| compound | symmetry | case | method | remark | vertical emission energy for radiative electron capture at charge state +4 [eV] | vertical excitation energy from the defect level to the CBM, initial charge state +3 [eV] |
|---|---|---|---|---|---|---|
| monoclinic HfO2 | P21/c | interstitial W, net spin 0 μB at charge +4 and 1 μB at charge +3 | HISS | the spin is unsure; a lower electronic state was found; an unsure charge correction; such values missed their lab check | 2.65 | 4.74 |